ordered Hf0.5Zr0.5O2 (Cmmm), substitutional W on the Zr site by DD-RSH-CAM (remark: this charge state isn't settled) → closest tungsten–oxygen distance, charge state -4 2.05 angstrom, W displacement from the ideal lattice site, charge state -4 0.27 angstrom